First-principles data

Crystal	Space group	Method	Heat of formation [eV per atom]	measured
YCu₄Si₂	Cmmm, orthorhombic	r2SCAN meta-GGA	-0.4	-
NiInZrSe₃	Cmcm, orthorhombic	r2SCAN meta-GGA	-0.9	-
NaInGeSe₄	I4̄, tetragonal	r2SCAN+rVV10	-0.7	-
Ca₃Cu₄Zn₂	C2/m, monoclinic	r2SCAN meta-GGA	-0.2	-
Y₃Ir₂AuZn₃	P6̄2m, hexagonal	r2SCAN meta-GGA	-0.7	-
Ca2Pt3AgGa4	P-4m2	r2SCAN meta-GGA	-0.8	-
Bi2Se2S	Immm	r2SCAN+rVV10	-0.4	-
Y₂VZnN	P4/mmm, tetragonal	r2SCAN meta-GGA	-0.9	-
K₅HCl₄	R3̄m, rhombohedral	r2SCAN+rVV10	-1.9	-
Ca₆Bi₃O	Cmc2₁, orthorhombic	r2SCAN+rVV10	-1.4	-
V2O3	P-1	r2SCAN+U	-2.5	V2O3 (hexagonal, R-3c): formation enthalpy = -1218.8 kJ/mol, or -2.5264 eV/atom (298 K)
Ca₆Mg₂Rh	Fm3̄m, cubic	r2SCAN meta-GGA	-0.1	-
BaSr₂Ag	Pnma, orthorhombic	r2SCAN meta-GGA	-0.1	-
TiIBr₂	Amm2, orthorhombic	r2SCAN+U+rVV10	-1.2	-
NbV₄In	F4̄3m, cubic	r2SCAN meta-GGA	0.0	-
ScTiCo2	P4/mmm	r2SCAN meta-GGA	-0.3	-
Ba₆Zn₅Ga	Cmmm, orthorhombic	r2SCAN meta-GGA	-0.2	-
C₈H₇BF₄O₂Si	P1̄, triclinic	r2SCAN+rVV10	-0.7	-
TaNiIrZn	F4̄3m, cubic	r2SCAN meta-GGA	-0.4	-
Cs₃GeTe₃	C2/c, monoclinic	r2SCAN+rVV10	-1.0	-
TiIn₂	P4/mmm, tetragonal	r2SCAN meta-GGA	-0.2	-
BaMgGe	P2₁3, cubic	r2SCAN meta-GGA	-0.6	-
Li₂ZnF₄	C2/m, monoclinic	r2SCAN meta-GGA	-2.9	-
MgMnFeO4	P4122	r2SCAN+U	-2.2	-